{"compound": "ZrCl4", "space_group": "P2/c", "method": "HSE06@PBE", "calculated band-gap energy [eV]": 5.16}
{"compound": "luzonite-type In0.75Ga0.25As", "space_group": "P-43m", "system": "-1.5% isotropic strain within the (001) plane", "method": "PBE+D3", "V/N [Å3/atom]": 27.1}
{"compound": "ordered Co2Hf0.5Zr0.5Si2", "space_group": "C2/m", "method": "WC", "remark": "doubtful: it includes the strain energy of another functional's geometry", "ΔE_f [eV per atom]": -0.83}
{"compound": "AlSc2N3", "space_group": "P-3m1", "method": "HSE06", "calculated E_g (direct) [eV]": 3.091}